formula  symmetry  theory  ΔH$_{f}$ [eV per atom]
Fe2 Si2 Tb1  I4/mmm  DFT (PBEsol)  -0.7
Ce1 In1 Ni4  F$\bar{4}$3m  r2SCAN meta-GGA  -0.3